First-principles data

| crystal | case | method | remark | log10 of the uptake rate on Ru(0001) over that on SiOCH (150 °C) |
|---|---|---|---|---|
| bare Ru(0001) vs. methylated a-SiO2 as a SiOCH model (2.8 nm⁻² Si-CH3, 1.4 nm⁻² OH) | initial uptake of tricarbonyl(trimethylenemethane)ruthenium after the inhibitor benzaldehyde (100 Pa; a layer with a one-molecule gap in each cell wherever it stays), precursor at 10 Pa | transition-state theory on rev-vdW-DF2//r2SCAN+rVV10 (no better than guessing on published processes) | this method missed its lab check on sticking probabilities; first steps on ideal surfaces, not a film's selectivity; one patch of a glass that a learned potential made; the slab may have a lower form; this approach missed its lab check on selectivity; uptake on Ru(0001) may be too high; uptake on SiOCH is rough | 7.1 |